DFT results

crystal & symmetry & functional & remark & energy of mixing ΔE_mix (reference states: SrSnS2 and SrSnSe2, both in space group Cm) [meV atom⁻¹] \\
\hline
Sr2Sn2Se3S & Cm & r²SCAN-L & doubtful: it includes the strain energy of another functional's geometry & -1.735 \\
Sn2Sr2SeS3 & Cm & r²SCAN-L & doubtful: it includes the strain energy of another functional's geometry & -4.666 \\